First-principles data

crystal, system, theory, remark, result
"Mg and Sn co-doped wurtzite AlN (4.17% and 4.17% of cation sites, respectively)", "zero pressure, single Al44Mg2Sn2N48 SQS realization, lowest switching path found with all atoms free to move independently, 48 f.u.", LDA, not checked against measurements, "transition-state energy for polarization switching, relative to the initial polar state 88.4 meV per formula unit"
"Al0.67Sc0.33N (wurtzite), La content 8.33% of cation sites", "zero external stress, single Al28Sc16La4N48 SQS cell, concerted ferroelectric switching via layered hexagonal geometry", r2SCAN+rVV10, not checked against measurements, "transition-state energy for polarization switching, relative to the initial polar state 151.6 meV per formula unit; energy difference between the reversed and initial states at fixed dopant positions 11.4 meV per formula unit; P_s along c (ΔP/2) 104.3 μC/cm²"
"GaN (wurtzite), Gd content 8.33% of cation sites", "film orientation (0001), +2% biaxial strain, single quasi-random Ga44Gd4N48 supercell, lowest unconstrained path located for switching 48 formula units", PBEsol, not checked against measurements, "transition-state energy for polarization switching, relative to the initial polar state 85.6 meV per formula unit"
"AlN (wurtzite), Cr content 8.33% of cation sites", "zero pressure, single Al44Cr4N48 SQS realization, lowest switching path found with all atoms free to move independently, 48 f.u.", r2SCAN, not checked against measurements, "transition-state energy for polarization switching, relative to the initial polar state 87.9 meV per formula unit"
polar orthorhombic ZrO2 (Pca21) with clustered Ce dopants on 12.5% of the cation sites, "zero stress, Zr28Ce4O64 supercell, homogeneous switching via Pbcm with O atoms crossing the cation planes", r2SCAN, not checked against measurements, "transition-state energy for polarization switching, relative to the initial polar state 144.8 meV per formula unit; energy difference between the reversed and initial states at fixed dopant positions 0.0 meV per formula unit; P_s along c (ΔP/2) 72.5 μC/cm²"
polar orthorhombic (Pca21) ZrO2 with Sc on 6.25% of the cation sites and compensating vacancies on 1.56% of the O sites, "(001) film at +3% biaxial strain, one quasi-random Zr30Sc2O63 cell, lowest unconstrained path found for polarization reversal in 32 formula units", r2SCAN+rVV10, not checked against measurements; the path passes a structure below both polar states; its saddle is one of uniform reversal, "transition-state energy for polarization switching, relative to the initial polar state 6.2 meV per formula unit"
polar orthorhombic (Pca21) HfO2 with Gd on 12.5% of the cation sites and Ta on 12.5% of the cation sites, "fully relaxed, one Hf24Gd4Ta4O64 SQS, uniform switching through the tetragonal P4_2/nmc structure", LDA, not checked against measurements, "transition-state energy for polarization switching, relative to the initial polar state 49.9 meV per formula unit; energy difference between the reversed and initial states at fixed dopant positions -3.3 meV per formula unit; P_s along c (ΔP/2) 55.8 μC/cm²"
Ti-doped polar orthorhombic Hf0.5Zr0.5O2 (Pca2₁) with Ti on 6.25% of cation sites, "Hf15Zr15Ti2O64 SQS (one configuration), (111) film strained biaxially by 0%, collective polarization reversal, anions crossing the cation planes, Pbcm-mediated", r2SCAN, not checked against measurements, "transition-state energy for polarization switching, relative to the initial polar state 151.3 meV per formula unit; energy difference between the reversed and initial states at fixed dopant positions 0.6 meV per formula unit; P_s along c (ΔP/2) 70.6 μC/cm²"
wurtzite AlN with Gd on 16.7% of the cation sites, "(0001) film at -1% biaxial strain, one quasi-random Al40Gd8N48 cell, lowest unconstrained path found for polarization reversal in 48 formula units", PBEsol, not checked against measurements, "transition-state energy for polarization switching, relative to the initial polar state 64.4 meV per formula unit"
"vacancy-compensated Mg-doped Pca2₁ Hf0.5Zr0.5O2, Mg on 3.12% of cation sites and vacancies on 1.56% of O sites", "Zr16Hf15MgO63 SQS (one configuration), (111) film strained biaxially by +2%, collective polarization reversal, anions crossing the cation planes, Pbcm-mediated", LDA, not checked against measurements, "transition-state energy for polarization switching, relative to the initial polar state 155.4 meV per formula unit; energy difference between the reversed and initial states at fixed dopant positions -1.3 meV per formula unit; P_s along c (ΔP/2) 69.0 μC/cm²"
polar orthorhombic (Pca21) ZrO2 with Nb on 12.5% of the cation sites and N on 6.25% of the anion sites, "stress-free, one SQS (Zr28Nb4O60N4), homogeneous switching, polar layers become spacers and spacers become polar", r2SCAN, not checked against measurements, "transition-state energy for polarization switching, relative to the initial polar state 55.6 meV per formula unit; energy difference between the reversed and initial states at fixed dopant positions 29.9 meV per formula unit; P_s along c (ΔP/2) 53.4 μC/cm²"
wurtzite AlN with Lu on 4.17% of the cation sites, "stress-free, one quasi-random Al46Lu2N48 cell, uniform polarization reversal through the layered hexagonal structure", r2SCAN, not checked against measurements, "transition-state energy for polarization switching, relative to the initial polar state 226.4 meV per formula unit; energy difference between the reversed and initial states at fixed dopant positions 0.0 meV per formula unit; P_s along c (ΔP/2) 131.8 μC/cm²"
wurtzite AlN with Mg on 12.5% of the cation sites and Si on 12.5% of the cation sites, "stress-free, one quasi-random Al36Mg6Si6N48 cell, uniform polarization reversal through the layered hexagonal structure", HSE06 on r2SCAN+rVV10 geometries, not checked against measurements, "transition-state energy for polarization switching, relative to the initial polar state 223.5 meV per formula unit"
wurtzite-type Al0.67Sc0.33N substituted with calcium on 12.5% of the cation sites and compensating nitrogen vacancies on 4.17% of the nitrogen sites, "zero external stress, single Al26Sc16Ca6N46 SQS cell, concerted ferroelectric switching via layered hexagonal geometry", r2SCAN, not checked against measurements, "transition-state energy for polarization switching, relative to the initial polar state 53.0 meV per formula unit; energy difference between the reversed and initial states at fixed dopant positions 12.7 meV per formula unit; P_s along c (ΔP/2) 77.3 μC/cm²"
polar orthorhombic (Pca21) HfO2 with La on 12.5% of the cation sites and F on 6.25% of the anion sites, "zero pressure, single Hf28La4O60F4 SQS realization, uniform (no nucleation or domain walls) switching via Pbcm with through-plane O displacement past the cations", PBEsol, not checked against measurements, "transition-state energy for polarization switching, relative to the initial polar state 149.5 meV per formula unit; energy difference between the reversed and initial states at fixed dopant positions 19.3 meV per formula unit; P_s along c (ΔP/2) 65.5 μC/cm²"
wurtzite GaN with Y on 16.7% of the cation sites, "(0001) film at 0% biaxial strain, one quasi-random Ga40Y8N48 cell, uniform polarization reversal through the layered hexagonal structure", r2SCAN, not checked against measurements, "transition-state energy for polarization switching, relative to the initial polar state 439.5 meV per formula unit; energy difference between the reversed and initial states at fixed dopant positions 2.8 meV per formula unit"
"vacancy-compensated Al-doped Pca2₁ ZrO2, Al on 6.25% of cation sites and vacancies on 1.56% of O sites", "film orientation (001), -2% biaxial strain, single quasi-random Zr30Al2O63 supercell, lowest unconstrained path located for switching 32 formula units", PBEsol, not checked against measurements, "transition-state energy for polarization switching, relative to the initial polar state 28.3 meV per formula unit"
polar orthorhombic (Pca21) ZrO2 with Gd on 6.25% of the cation sites and compensating vacancies on 1.56% of the O sites, "stress-free, one quasi-random Zr30Gd2O63 cell, uniform polarization reversal with oxygen crossing the cation planes, through Pbcm", HSE06 on r2SCAN+rVV10 geometries, not checked against measurements, "transition-state energy for polarization switching, relative to the initial polar state 177.1 meV per formula unit"
polar orthorhombic (Pca21) HfO2 with C on 3.12% of the cation sites, "stress-free, one quasi-random Hf31CO64 cell, lowest unconstrained path found for polarization reversal in 32 formula units", r2SCAN+rVV10, not checked against measurements, "transition-state energy for polarization switching, relative to the initial polar state 70.0 meV per formula unit"
"AlN (wurtzite), Y content 25% of cation sites", "zero pressure, single Al36Y12N48 SQS realization, lowest switching path found with all atoms free to move independently, 48 f.u.", r2SCAN, not checked against measurements, "transition-state energy for polarization switching, relative to the initial polar state 53.6 meV per formula unit"
wurtzite ZnO with Mg on 66.7% of the cation sites, "(0001) film at -1% biaxial strain, one quasi-random Mg32Zn16O48 cell, lowest unconstrained path found for polarization reversal in 48 formula units", r2SCAN, not checked against measurements, "transition-state energy for polarization switching, relative to the initial polar state 60.4 meV per formula unit"
wurtzite Zn0.67Mg0.33O with Sn on 2.08% of the cation sites and compensating vacancies on 2.08% of the cation sites, "stress-free, one quasi-random Zn30Mg16SnO48 cell, lowest unconstrained path found for polarization reversal in 48 formula units", LDA, not checked against measurements, "transition-state energy for polarization switching, relative to the initial polar state 24.5 meV per formula unit"
wurtzite AlN with Ca on 8.33% of the cation sites and V on 4.17% of the cation sites, "stress-free, one quasi-random Al42Ca4V2N48 cell, uniform polarization reversal through the layered hexagonal structure", HSE06 on r2SCAN+rVV10 geometries, not checked against measurements, "transition-state energy for polarization switching, relative to the initial polar state 190.0 meV per formula unit"
"vacancy-compensated Sr-doped Pca2₁ HfO2, Sr on 3.12% of cation sites and vacancies on 1.56% of O sites", "(111) epitaxial film, biaxial strain of 0%, alloy modelled by one Hf31SrO63 SQS, spatially uniform switching where the spacer layers turn polar and the polar layers turn into spacers", HSE06 on r2SCAN+rVV10 geometries, "not checked against measurements; may be too low, as this method's own top may lie elsewhere; another path to the same state is lower", "transition-state energy for polarization switching, relative to the initial polar state 61.0 meV per formula unit"
polar orthorhombic (Pca21) Hf0.5Zr0.5O2 with Sc on 6.25% of the cation sites and F on 3.12% of the anion sites, "zero pressure, single Hf15Zr15Sc2O62F2 SQS realization, lowest switching path found with all atoms free to move independently, 32 f.u.", r2SCAN, not checked against measurements, "transition-state energy for polarization switching, relative to the initial polar state 54.0 meV per formula unit"
"Ca and Si co-doped wurtzite GaN (12.5% and 12.5% of cation sites, respectively)", "zero pressure, single Ga36Ca6Si6N48 SQS realization, lowest switching path found with all atoms free to move independently, 48 f.u.", r2SCAN+rVV10, not checked against measurements, "transition-state energy for polarization switching, relative to the initial polar state 89.3 meV per formula unit"
"vacancy-compensated Sm-doped Pca2₁ ZrO2, Sm on 6.25% of cation sites and vacancies on 1.56% of O sites", "zero pressure, single Zr30Sm2O63 SQS realization, uniform (no nucleation or domain walls) switching via Pbcm with through-plane O displacement past the cations", LDA, not checked against measurements, "transition-state energy for polarization switching, relative to the initial polar state 128.4 meV per formula unit; energy difference between the reversed and initial states at fixed dopant positions 3.0 meV per formula unit; P_s along c (ΔP/2) 66.3 μC/cm²"
"AlN (wurtzite), Cr content 25% of cation sites", "zero external stress, single Al36Cr12N48 SQS cell, concerted ferroelectric switching via layered hexagonal geometry", HSE06 on r2SCAN+rVV10 geometries, "not checked against measurements; a structure has almost no gap, so the k-mesh may be too coarse; an electronic state is unsure", "transition-state energy for polarization switching, relative to the initial polar state 58.3 meV per formula unit"
"polar orthorhombic (Pca21) HfO2 with Y on 12.5% of the cation sites, Ce on 6.25% of the cation sites and compensating vacancies on 3.12% of the O sites", "stress-free, one quasi-random Hf26Y4Ce2O62 cell, uniform polarization reversal with oxygen crossing the cation planes, through Pbcm", r2SCAN+rVV10, not checked against measurements; the polar phase is strongly distorted, "transition-state energy for polarization switching, relative to the initial polar state 216.3 meV per formula unit; energy difference between the reversed and initial states at fixed dopant positions 13.9 meV per formula unit; P_s along c (ΔP/2) 81.7 μC/cm²"
wurtzite Al0.67Sc0.33N with Y on 8.33% of the cation sites, "(0001) film at -1% biaxial strain, one quasi-random Al28Sc16Y4N48 cell, lowest unconstrained path found for polarization reversal in 48 formula units", r2SCAN+rVV10, not checked against measurements, "transition-state energy for polarization switching, relative to the initial polar state 70.1 meV per formula unit"
"vacancy-compensated Pb-doped Pca2₁ HfO2, Pb on 9.38% of cation sites and vacancies on 4.69% of O sites", "stress-free, one SQS (Hf29Pb3O61), homogeneous switching, polar layers become spacers and spacers become polar", HSE06 on r2SCAN+rVV10 geometries, not checked against measurements, "transition-state energy for polarization switching, relative to the initial polar state 57.6 meV per formula unit"
"vacancy-compensated Gd-doped Pca2₁ ZrO2, Gd on 6.25% of cation sites and vacancies on 1.56% of O sites", "biaxially strained (+3%) (001) film, single Zr30Gd2O63 SQS, coherent polarization reversal through the tetragonal structure", PBEsol, "not checked against measurements; the tetragonal structure is no minimum here, so the path may pass by others", "transition-state energy for polarization switching, relative to the initial polar state 12.4 meV per formula unit; energy difference between the reversed and initial states at fixed dopant positions 9.5 meV per formula unit; P_s along c (ΔP/2) 37.8 μC/cm²"